- single Al atom adsorbed on clean TiN(111) with Ti as the outermost layer: rev-vdW-DF2 distance to the nearest Ti atom (at its lowest site) 2.66 Å, height above the clean surface's outermost atom (at its lowest site) 2.03 Å, Bader charge (at its lowest site) -0.52 e, magnitude of its Hirshfeld spin moment (at its lowest site) 0.00 μB
- single Au atom adsorbed on Ti(0001): DFT-PBEsol (remark: the program warned about an electronic state) distance to the nearest Ti atom (at the easiest hop's saddle) 2.59 Å, height above the clean surface's outermost atom (at the easiest hop's saddle) 1.94 Å, magnitude of its Hirshfeld spin moment (at the easiest hop's saddle) 0.02 μB